1. C10H2F4O2S (space group P-1), at 1 GPa: rVV10 (remark: without LO-TO splitting) highest optical phonon frequency at Γ 3208 cm-1
2. Sc2IrCrO8 (space group Cmmm): PET-OMat-S (machine-learned potential) (remark: without LO-TO splitting) highest optical phonon frequency at Γ 732 cm-1
3. BaCo3Cu2 intermetallic (space group P6/mmm): MACE-MPA-0 (machine-learned potential) (remark: without LO-TO splitting) highest optical phonon frequency at Γ 220 cm-1
4. lithium uranium oxide (Li4UO5) (space group I4/m), +2.25% biaxial strain in the (001) plane, other dimensions held: PBEsol (remark: without LO-TO splitting) highest optical phonon frequency at Γ 692 cm-1
5. Al8PAs4Sb3 (space group R3m): PET-MAD-S 1.6 (machine-learned potential) (remark: without LO-TO splitting) highest optical phonon frequency at Γ 430 cm-1
6. Sr2Ni2CP2 (space group C2/m): MACE-MPA-0 (machine-learned potential) (remark: without LO-TO splitting) highest optical phonon frequency at Γ 756 cm-1
7. C4H8N2Te4 (space group C2/m): r²SCAN+D3(BJ) (remark: without LO-TO splitting) highest optical phonon frequency at Γ 3257 cm-1
8. yttrium gallium chloride (YGaCl6) (space group Fm-3m): SevenNet-0 (machine-learned potential) (remark: without LO-TO splitting) highest optical phonon frequency at Γ 328 cm-1
9. MnSrBaSbO6 (space group F-43m): SevenNet-0 (machine-learned potential) (remark: without LO-TO splitting) highest optical phonon frequency at Γ 602 cm-1
10. KB2BiO6 (space group R-3): PBEsol (remark: without LO-TO splitting) highest optical phonon frequency at Γ 1201 cm-1
11. cubic PbCsCl3: PBEsol (remark: without LO-TO splitting) highest optical phonon frequency at Γ 135 cm-1
12. MnCo8 intermetallic (space group I4/mmm): SevenNet-l3i5 (machine-learned potential) (remark: without LO-TO splitting) highest optical phonon frequency at Γ 245 cm-1
13. Co5CuIn6 (space group Cmmm): r2SCAN (remark: doubtful; without LO-TO splitting) highest optical phonon frequency at Γ 209 cm-1
14. BAl2N2As (space group P3m1): PET-OMAD-S (machine-learned potential) (remark: without LO-TO splitting) highest optical phonon frequency at Γ 900 cm-1
15. Y3Sc3Ta2O14 (space group C2): MACE-MPA-0 (machine-learned potential) (remark: without LO-TO splitting) highest optical phonon frequency at Γ 896 cm-1
16. ZrPo (space group P63/mmc), +0.5% uniaxial strain along [1-100]: r2SCAN (remark: without LO-TO splitting) highest optical phonon frequency at Γ 167 cm-1